| Compound | Space group | measured | Method | Result |
|---|---|---|---|---|
| Hg₄MoO₅ | P2/c | - | DFT (r2SCAN) | high-frequency dielectric constant 6.69 |
| alpha-Al₂O₃ | R3̄c | electronic permittivity = 3.1 (single crystal, 300 K) | DFT (r2SCAN) | high-frequency dielectric constant 3.06; lowest Γ-point optical vibrational wavenumber 306 cm⁻¹; maximum phonon frequency ω_max at Γ (with NAC) 906 cm⁻¹ |
| RhVO₄ | I4₁md | - | DFT (r2SCAN) | high-frequency dielectric constant 15.58; lowest Γ-point optical vibrational wavenumber -148 cm⁻¹; maximum phonon frequency ω_max at Γ (with NAC) 811 cm⁻¹; max. principal BEC of V 8.48 e; largest principal refractive index 4.11 |
| Li2TiS3 | C2/m | - | DFT (r2SCAN) | high-frequency dielectric constant 9.07; lowest Γ-point optical vibrational wavenumber -33 cm⁻¹; maximum phonon frequency ω_max at Γ (with NAC) 415 cm⁻¹ |
| Bi₂Ti₂O₇ | P3₂ | - | r2SCANh | high-frequency dielectric constant 5.96; lowest Γ-point optical vibrational wavenumber 16 cm⁻¹; maximum phonon frequency ω_max at Γ (with NAC) 813 cm⁻¹ |
| Na₃Li₂Cu₃Ti₄O₁₂ | Cmcm | - | r2SCAN+U | high-frequency dielectric constant 4.94; lowest Γ-point optical vibrational wavenumber 35 cm⁻¹; maximum phonon frequency ω_max at Γ (with NAC) 772 cm⁻¹; lowest IR-active phonon frequency 141 cm⁻¹; static birefringence Δn(0) 2.43 |
| SrAc₂Si₂O₈ | R3̄m | - | DFT (r2SCAN) | high-frequency dielectric constant 3.57 |
| SrCuBSe₃ | P2₁ | - | hybrid DFT (HSE06) | high-frequency dielectric constant 5.27; lowest Γ-point optical vibrational wavenumber 22 cm⁻¹; maximum phonon frequency ω_max at Γ (with NAC) 776 cm⁻¹ |
| HgAl₂Ge₂O₆ | P3̄1m | - | hybrid DFT (HSE06) | high-frequency dielectric constant 3.34; lowest Γ-point optical vibrational wavenumber 77 cm⁻¹; maximum phonon frequency ω_max at Γ (with NAC) 840 cm⁻¹ |
| ordered Hf₀.₇₅Ti₀.₂₅O₂ | P4̄3m | - | DFT-PBEsol | high-frequency dielectric constant 5.55; lowest Γ-point optical vibrational wavenumber 102 cm⁻¹; maximum phonon frequency ω_max at Γ (with NAC) 742 cm⁻¹; mean polar phonon frequency 178 cm⁻¹ |
| LiAlF₄ | P2₁/c | - | DFT (r2SCAN) | high-frequency dielectric constant 1.98 |
| NaGdFe₂Ti₄O₁₂ | P4₂mc | - | HSE06, on the structure from r2SCAN+U | high-frequency dielectric constant 5.39 |
| LiCu₂GaTi₂O₈ | Imm2 | - | HSE06, on the structure from r2SCAN+U | high-frequency dielectric constant 4.30 |
| SnBrF | P2₁/c | - | DFT (r2SCAN) | high-frequency dielectric constant 4.00; lowest Γ-point optical vibrational wavenumber 19 cm⁻¹; maximum phonon frequency ω_max at Γ (with NAC) 392 cm⁻¹; mean polar phonon frequency 68 cm⁻¹ |
| K2Be2Si3O9 | P21/c | - | DFT (r2SCAN) | high-frequency dielectric constant 2.41; lowest Γ-point optical vibrational wavenumber 70 cm⁻¹; maximum phonon frequency ω_max at Γ (with NAC) 1167 cm⁻¹; mean polar phonon frequency 148 cm⁻¹ |
| CaZnTi₂O₆ | P4₂mc | - | r2SCANh | high-frequency dielectric constant 5.49; lowest Γ-point optical vibrational wavenumber 58 cm⁻¹; maximum phonon frequency ω_max at Γ (with NAC) 800 cm⁻¹ |